Crystal  Space group  System  Functional  Remark  Result
24R-SiC  R3m, rhombohedral  ε$_{biax}$ = +1.5% in the (0001) plane, all other strains zero  MACE-MPA-0 (machine-learned potential)  -  strain energy per atom 8.529 meV/atom; average in-plane normal stress (+ tensile, − compressive) 8.400 GPa
HfNi$_{4}$Sn  F$\bar{4}$3m, cubic  (001) plane strained biaxially by +2%  PET-OMAD-S (machine-learned potential)  -  strain energy per atom 6.549 meV/atom; average in-plane normal stress (+ tensile, − compressive) 3.913 GPa
NaLiTaNbO$_{6}$  R3, rhombohedral  +0.5% uniaxial strain parallel to [1$\bar{1}$00]  PET-MAD-S 1.6 (machine-learned potential)  -  strain energy per atom 0.169 meV/atom; longitudinal stress in uniaxial tension (+) or compression (−) 0.930 GPa
YCu$_{4}$Al$_{8}$  I4/mmm, tetragonal  +3% uniaxial strain parallel to [110]  PET-OMAD-S (machine-learned potential)  -  strain energy per atom 5.377 meV/atom; longitudinal stress in uniaxial tension (+) or compression (−) 3.690 GPa
InGaAsSb  R3m, rhombohedral  ε$_{biax}$ = +2% in the (0001) plane, all other strains zero  PET-OMat-S (machine-learned potential)  -  strain energy per atom 7.257 meV/atom; average in-plane normal stress (+ tensile, − compressive) 1.842 GPa
Ge$_{2}$Sb$_{2}$Se$_{2}$Te$_{3}$  Cm, monoclinic  (100) plane strained biaxially by -1.5%  SevenNet-l3i5 (machine-learned potential)  -  strain energy per atom 3.558 meV/atom; average in-plane normal stress (+ tensile, − compressive) -1.303 GPa
Hf$_{3}$TiAl$_{2}$C$_{2}$  P3m1, trigonal  (10$\bar{1}$0) plane strained biaxially by -1.5%  r2SCAN  doubtful  strain energy per atom 7.808 meV/atom
GaAl$_{3}$O$_{6}$  R3, rhombohedral  shear strain of +2.25% between the [1$\bar{1}$00] and [11$\bar{2}$0] directions  r2SCAN  doubtful: it includes the strain energy of another functional's geometry  strain energy per atom 1.966 meV/atom